Simulation summary

Crystal & Symmetry & Functional & Remark & Result \\
\hline
P63mc BeO(10-10) on I4/mmm Bi2O2Se(112) & - & r2SCAN+rVV10 with HSE06 band edges & - & valence band discontinuity ΔE$_{v}$ (positive if higher in BeO) -2.96 eV; conduction band discontinuity ΔE$_{c}$ (positive if higher in BeO) 5.69 eV \\
SrCl$_{2}$(111) on a cubic ZrO$_{2}$(111) substrate & - & r2SCAN+rVV10 & - & work of separation (WoS) 0.238 J/m2; shortest film–substrate distance 2.57 Å; interface dipole 0.215 eV \\
PtGe(001) on a CoSi$_{2}$(110) substrate & - & r2SCAN+rVV10 & - & work of separation (WoS) 2.32 J/m2; shortest film–substrate distance 2.24 Å; contact potential across the interface -0.280 eV \\
Fm-3m KBr(100) on P63/mmc WSe2(0001) & - & r2SCAN+rVV10 & - & work of separation (WoS) 0.219 J/m2; shortest film–substrate distance 3.55 Å; interface dipole -0.226 eV \\
In$_{0.3125}$Ga$_{0.6875}$As$_{0.375}$Sb$_{0.625}$–In$_{0.1875}$Al$_{0.8125}$As$_{0.125}$Sb$_{0.875}$ heterointerface, strained to InAs (001) & - & HSE06+SOC & - & conduction band discontinuity ΔE$_{c}$ (positive if higher in In$_{0.1875}$Al$_{0.8125}$As$_{0.125}$Sb$_{0.875}$) 0.841 eV; valence band discontinuity ΔE$_{v}$ (positive if higher in In$_{0.3125}$Ga$_{0.6875}$As$_{0.375}$Sb$_{0.625}$) 0.223 eV; calculated band gap of In$_{0.3125}$Ga$_{0.6875}$As$_{0.375}$Sb$_{0.625}$ 0.308 eV; calculated band gap of In$_{0.1875}$Al$_{0.8125}$As$_{0.125}$Sb$_{0.875}$ 1.37 eV \\
GaN–In$_{0.375}$Ga$_{0.625}$N heterointerface, strained to In$_{0.25}$Ga$_{0.75}$N (10−10) & - & HSE06+SOC & this method failed a lab check: barrier for holes & valence band discontinuity ΔE$_{v}$ (positive if higher in GaN) -0.122 eV \\
P4/nmm BaHfN2(001) on I4/mmm Ba2ZnN2(001) & - & r2SCAN+rVV10 & - & work of separation (WoS) 1.57 J/m2; shortest film–substrate distance 2.65 Å; interface dipole 0.246 eV \\
ZnZr$_{3}$O & Pm-3m & DFT-r2SCAN & - & formation energy per atom -1.18 eV atom⁻¹ \\